Task: estimate the r²SCAN-D4//ωB97X-D3(BJ) result for the gas-phase bond fission of RuBr(CO)4 yielding Ru(CO)4 + Br (remark: not checked against measurements).
Answer: bond dissociation energy D_0 2.47 eV

Q: What does r²SCAN+rVV10 give for H2O adsorbed on α-cristobalite SiO2(101) with 4.9 single silanols per nm² (coverage 0.61 per nm², intact)?
A: The surface distortion energy is 0.24 eV, the molecular deformation energy on adsorption is 0.01 eV, the adsorbate-slab interaction energy, excluding deformation energies is -0.99 eV, the E_ads,nl (nonlocal dispersion part of the adsorption energy) is -0.07 eV, the zero-point vibrational energy difference upon adsorption is 0.10 eV and the maximum harmonic frequency of the adsorbate is 3852 1/cm.

Q: What does PBEsol on r²SCAN+rVV10 geometries give for a Pca2_1 Hf0.5Zr0.5O2 (001) slab in vacuum (6 cation layers) (polar axis c, Hf and Zr in alternate planes, with 1 × (O²⁻ added on the positive face and O²⁻ taken off on the negative face) per 26 Å² cell, faces named by its polarization as cut) (remark: not checked against measurements; the film left that phase as it relaxed, and what it became depends on the search)?
A: The slab energy in excess of the bulk crystal divided by the total area of both surfaces is 1.415 J m⁻², the E − E(bulk monoclinic P21/c) is 444.9 meV per cation and the vacuum level difference between the polar faces (positive minus negative) is 0.00 eV.

Task: estimate the HSE06 on r²SCAN geometries result for an O vacancy holding one H (charge 0; as H on metal; the missing O was bonded to 2 Ga and 1 Zn; nearest metals Ga at 1.9 Å, Ga at 2.0 Å, Ga at 2.5 Å, Zn at 2.5 Å and Zn at 3.1 Å) in amorphous Ga-Zn oxide (Ga:Zn = 1:5) (remark: not checked against measurements; a learned potential made the glass; this form is never the stable one in HSE06).
Answer: rms EPR linewidth ΔB_rms (whole pattern, In, Ga and H hyperfine structure) 74.6 mT, rms width of the whole ESR spectrum from In, Ga and H hyperfine coupling with the dominant nucleus omitted 1.9 mT and spin delocalization (participation ratio, fraction of the ~150-atom cell) 0.042

Q: What does rev-vdW-DF2 give for *CH3N(CH)CH2 → *CH3N(C)CH2 + *H over Mo(110) (remark: this method missed its lab check)?
A: The activation energy from the adsorbed reactant is 0.53 eV.

Task: estimate the ωB97X-D3(BJ) result for gaseous TaCl3Br2⁺ (doublet, rearranged, cation of: dibromotrichlorotantalum).
Answer: Ta partial atomic charge (Hirshfeld) 0.62 e, least positive Hirshfeld partial charge among the chlorine atoms 0.00 e, Hirshfeld charge of the most positive chlorine atom 0.05 e, least positive Hirshfeld partial charge among the bromine atoms 0.14 e, Hirshfeld charge of the most positive bromine atom 0.16 e and Hirshfeld spin on Ta 0.01

Q: What does r2SCAN give for Si dangling-bond defect backed by Ge, O and Si, one each, near the interface of HfO2/SiO2 on Si0.5Ge0.5(001) strained to Si (d = 0.6 Å into Si0.5Ge0.5, measured from interface 1 (SiO2 on the upper (001) face of Si0.5Ge0.5)) (remark: one site in one model; one charge is only metastable; the same calculation in HSE06 failed its lab check on Si and SiC)?
A: The thermodynamic charge transition level ε(+1/0) referenced to the Si0.5Ge0.5 valence band maximum is -0.26 eV and the thermodynamic charge transition level ε(0/-1) referenced to the Si0.5Ge0.5 valence band maximum is 0.60 eV.

Q: What does rev-vdW-DF2 give for the reaction Ru(CH2CHCHCH2)(PhEt)(g) + 5 H2(g) → Ru(s) + PhEt(g) + 4 CH4(g) (PhEt: ethylbenzene) (remark: this method missed its lab check, putting depositions too far uphill)?
A: The ΔE_elec of reaction is -5.58 eV, the Δ_rG at 200 °C, p_i = 1 bar for every gas is -4.65 eV, the Δ_rG at 300 °C, p_i = 1 bar for every gas is -4.61 eV and the Δ_rG at 400 °C, p_i = 1 bar for every gas is -4.55 eV.

Task: estimate the r²SCAN-D4//ωB97X-D3(BJ) result for Cl⁺ fragment ion production via e⁻ + NbF2Cl3 → NbF2Cl2 + Cl⁺ + 2e⁻ in the gas phase (remark: not checked against measurements).
Answer: thermochemical threshold at 0 K 16.53 eV

Q: What does PBEsol give for randomly placed Zr atoms on Al sites in ZrAl (Cmcm) (6.2 per 100 lattice sites, or 12% of the Al sites)?
A: The atomic RMSD from ideal lattice sites is 0.13 Å and the largest principal strain against the perfect crystal at equal volume (in any cell, uncertain by up to 2 points) is 2.1 %.

Task: estimate the r2SCAN result for an O vacancy with added N near the interface of amorphous HfO2 on amorphous InGa3Zn2O8 (2.0 Å into the amorphous HfO2 from interface 1) (remark: one site in one model; shallow levels aren't counted; includes a wider rearrangement of the stack).
Answer: most stable charge state over the full E_F range of the a-InGa3Zn2O8 bandgap 4 e

Task: estimate the r²SCAN + a Boltzmann size-effect model result for Ni2In3 (P-3m1) ((11-20) top surface, current in that plane and perpendicular to [0001], single crystal with fully diffuse surfaces) (remark: not checked against measurements; its bulk resistivity comes from a calculation that missed its lab check).
Answer: film resistivity ρ at t = 5 nm, T = 295 K 15.3 micro-ohm cm, film resistivity ρ at t = 10 nm, T = 295 K 11.5 micro-ohm cm and film resistivity ρ at t = 20 nm, T = 295 K 9.12 micro-ohm cm

Q: What does ωB97M-V//ωB97X-D3(BJ) give for the dissociation of gaseous RuBr(CO)3⁺ into Ru(CO)3 and Br⁺ (remark: not checked against measurements)?
A: The D(0 K) is 6.80 eV.

Q: What does scalar-relativistic r²SCAN give for the Na + Sc system (two neutral atoms in free space) (lowest-lying electronic state obtained)?
A: The energy of the next electron configuration found above the lowest at 0.9 Å separation is 0.71 eV, the energy of the next electron configuration found above the lowest at 1 Å separation is 0.73 eV, the energy of the next electron configuration found above the lowest at 1.1 Å separation is 0.58 eV, the energy of the next electron configuration found above the lowest at 1.2 Å separation is 0.21 eV, the energy of the next electron configuration found above the lowest at 1.3 Å separation is 0.01 eV and the energy of the next electron configuration found above the lowest at 1.4 Å separation is 0.09 eV.

Task: estimate the r²SCAN with HSE06 band edges result for a phosphorus-on-oxygen substitution in B-Ta2O5 (occupying the 8f lattice site, whose first shell has 2 tantalum atoms at 1.92 Å on average, under growth best suited to forming it, with element-referenced chemical potentials of -0.21 eV (phosphorus) and -3.59 eV (oxygen)) (remark: not checked against measurements).
Answer: formation energy at the VBM for charge state +5 -13.23 eV, formation energy at the VBM for charge state +4 -9.65 eV, formation energy at the VBM for charge state +2 -3.19 eV and formation energy at the VBM for charge state 0 4.31 eV

Task: estimate the r²SCAN+rVV10 result for the reaction Si-H + H2 → Si-H + H2 of one molecule with one Si-H bond in a-SiCN:H with 39 at.% H (modeled as Si36N22C28H54) (at one 1.46 Å bond picked for a low product, with the attacked Si bonded to 1 H and 3 N, and the leaving H to 1 Si, with the molecule beside it, before it reacts) (remark: the glass is a bond-switching model).
Answer: Si–H distance for the scissile bond (attacked to departing atom) 1.46 Å, separation between the Si under attack and the incoming molecule's attacking H 5.44 Å, H–H separation between the attacking and transferring atoms of the molecule 0.75 Å and leaving-H to transferred-H distance 5.63 Å